Compound, Theory, Remark, Enthalpy of the singlet transition state for step 2 of 2 relative to the separated reactants at 298 K [kJ/mol]
gas-phase formation of CrH(O)2Cl and BH2Cl from CrO2Cl2 and BH3 via ligand exchange, PW6B95-D3(BJ)//ωB97X-D3(BJ), not checked against measurements, -40.3